According to HSE06 on r²SCAN geometries, a Ga atom (bonded to 5 O; 2.63 Å from the defect) at an O vacancy (charge 0; the missing O was bonded to 2 Ga; nearest metals Ga at 1.6 Å, Ga at 1.7 Å, Ga at 2.6 Å, In at 3.3 Å and In at 3.5 Å) in a-InGaO (In:Ga = 1:2) (remark: such values missed their lab check; a learned potential made the glass) has a ⁷¹Ga quadrupole coupling constant (C_Q) of 17.7 MHz.
According to r²SCAN+rVV10, Hf0.5Zr0.5O2 (polar orthorhombic Pca2₁) doped with Tb on 12.5% of the cation sublattice and charge-balanced by vacancies on 3.12% of O sites (stress-free, one quasi-random Hf14Zr14Tb4O62 cell, uniform polarization reversal with oxygen crossing the cation planes, through Pbcm) (remark: 4f levels left out) has a volume per cation at the transition state of 33.80 Å³ and a calculated VBM–CBM gap (at the transition state) of 3.70 eV.
At the BEEF-vdW on rescaled rev-vdW-DF2 geometries level, Al-terminated NiAl(100) with subsurface interstitial B (1.5 B atoms/nm², most stable site up to 2.15 Å deep) (remark: the same calculation in rev-vdW-DF2 missed its lab check on pure metals; a host atom moved far off its site; metastable, as a structure with a displaced host atom lies lower) shows an energy with respect to surface-adsorbed B of 1.92 eV.
At the DD-r²SCAN level, Sr substituting for La neighboring the O vacancy in hexagonal La2O3 (in its lowest form at each charge) (remark: not checked against measurements) shows a relaxation volume (charge state +1, electron reservoir at the VBM) of 0.8 Å³, a relaxation volume for q = +1, EF at the CBM of 1.3 Å³, a sensitivity of the defect formation energy to biaxial tensile strain in the (001) plane, charge state +1, electron chemical potential at the VBM of 1 meV/% and a strain sensitivity of the charged-state formation energy at the VBM, q = +1, uniaxial tensile stress along [100], signed per unit tensile strain of 0 meV/%.
At the HSE06 on r²SCAN geometries level, an O atom (bonded to 1 In and 2 Ga; 2.51 Å from the defect) at interstitial H (charge +1; as a hydroxyl; nearest metals Ga at 2.5 Å, In at 2.6 Å, Ga at 2.6 Å, Ga at 2.7 Å and In at 2.8 Å) in a-InGaO (In:Ga = 1:1) (remark: such values missed their lab check; a learned potential made the glass; includes a lasting rearrangement of the glass) shows a ¹⁷O NMR quadrupolar coupling parameter C_Q of 4.67 MHz.
At the HSE level, Na substituting for Zn neighboring Na substituting for Zn in OZn (charge -1, spin 1/2, about Cs symmetry, nucleus: Na with 4 O at 2.15 to 2.25 Å, part of the defect, 2.25 Å from the atom with the most spin) shows a CQ(²³Na) of 4.34 MHz, an asymmetry parameter η of 0.57, a Voronoi atomic spin population ρ of 0.005 electrons, a PAW-sphere s spin population of the atom of -0.001 electrons and a p-orbital spin population in the atom's PAW sphere of 0.001 electrons.
According to r²SCAN+rVV10 with HSE06 band edges, interstitial Au in rhombohedral Bi2Se3 (#166) (remark: a lower state may be missing; a further charge may be stable; this method missed its lab check) has an upper limit of the stable charge-state range of 1 e and a lowest thermodynamically stable charge state of 0.00 e.
According to transition-state theory with Eckart tunneling on ωB97M-V//ωB97X-D3(BJ), the gas-phase reaction HfI4 + HBr → HfBrI3 + HI (remark: this method missed its lab check on rates) has a log10 P_rxn (per collision, T = 100 °C, high-pressure limit) of -7.2, a log10 P_rxn (per collision, T = 200 °C, high-pressure limit) of -6.3, a log10 P_rxn (per collision, T = 300 °C, high-pressure limit) of -5.6 and a log10 P_rxn (per collision, T = 400 °C, high-pressure limit) of -5.2.
At the r²SCAN+rVV10//rev-vdW-DF2 level, the reaction 2 Ni(iPr-dad)2(g) + 3 Al(C2H5)3(g) → Ni2Al3(s) + 8 CH3CCH(g) + 9 C2H4(g) + 8 HCN(g) + 33/2 H2(g) (iPr-dad: 1,4-diisopropyl-1,4-diazabutadiene) (remark: this method missed its lab check, putting depositions too far uphill) shows a ΔE_rxn (electronic) of 41.15 eV, a free energy change of the reaction at 200 °C, 1 bar of each gas of 10.28 eV, a free energy change of the reaction at 300 °C, 1 bar of each gas of 4.94 eV and a free energy change of the reaction at 400 °C, 1 bar of each gas of -0.40 eV.
According to LAK on r²SCAN geometries, an In atom (bonded to 6 O at 2.09 to 2.26 Å) in a-InZnO (In:Zn = 5:1) (defect-free, quenched sample 3) (remark: such values missed their lab check, which had only other elements; a learned potential made the glass) has a ¹¹⁵In nuclear quadrupole coupling constant (C_Q) of -225 MHz.
At the r²SCAN-D4/SMD//B3LYP-D4 with no outer waters level, the aqueous conversion of [Al(C2H4NO2)(H2O)4]²⁺ (octahedral, singlet, ligand bound by 1 amine N and 1 carboxyl O) to [Al(C2H5NO2)(OH)(H2O)3]²⁺ (trigonal bipyramidal, singlet, ligand bound by 1 carboxyl O, protonated at amine N) (balanced by liquid water; ligand, in any protonation state: glycinate) (remark: not checked against measurements) shows a standard Gibbs free energy change at 25 °C of 16.0 kJ mol⁻¹.
At the r²SCAN level, a Zn atom (bonded to 5 O; 3.93 Å from the defect) at interstitial H (charge -1; as H on metal; nearest metals Zn at 1.6 Å, In at 2.1 Å, In at 2.6 Å, In at 3.0 Å and In at 3.4 Å) in a-InGaZnO (In:Ga:Zn = 2:1:2) (remark: not checked against measurements; a learned potential made the glass; usually not the lowest form at this charge; without the cell's charged background, about 0.2 eV higher per unit of positive charge; with the core hole its sign may differ) shows an initial-state Zn 1s core-level binding energy shift relative to the Zn average in the defect-free film of -0.11 eV and an initial-state Zn 1s core-level binding energy shift relative to the same atom in the defect-free structure of -0.02 eV.
According to RPBE//rev-vdW-DF2, the bond-scission step SiClN(C(CH3)(NCH3))(CH3)* -> SiN(C(CH3)(NCH3))(CH3)* + Cl* on Sc/Si-terminated ScSi(010) in the c < a < b axis setting (remark: no saddle was found on the path) has an activation energy along the proposed path, from the adsorbed reactant of 0.00 eV.
According to LC-ωPBE-D3(BJ)/SMD//B3LYP-D4, Si(SiH3)F2-SiH3 + HO2⁻ (aqueous Si–Si cleavage, O–O bond retained, Si cluster model) (3 further explicit waters, etchant at 1 mol/L, associative path) (remark: this method missed its lab check; another of the molecules may react from a side branch more easily) has an overall free-energy barrier ΔG‡ (25 °C, largest climb from the reactants or any earlier minimum) of 69.1 kJ mol⁻¹ and a log10 of the Eyring rate constant per bond (s⁻¹) at 25 °C and 1 M etchant of 0.7.
At the GGA-PBEsol level, Al2Pt (#225) (fluorite-type structure, in shear on (111) along [-1-12], other stresses relaxed) (remark: the same calculation in r2SCAN missed its lab check; in r2SCAN an instability sets in before the peak) shows a τ_ideal (true shear stress, first peak) of 2.51 GPa.
According to binary-encounter-Bethe (BEB) theory on G0W0 levels//ωB97X-D3(BJ), gaseous GeH2I2 (name: diiodogermane) (remark: not checked against measurements) has a total EI cross section (10 eV) of 0.0536 Å², a total EI cross section (12 eV) of 1.61 Å², a total EI cross section (15 eV) of 4.62 Å², a total EI cross section (20 eV) of 8.62 Å², a total EI cross section (30 eV) of 13.2 Å² and a total EI cross section (50 eV) of 15.5 Å².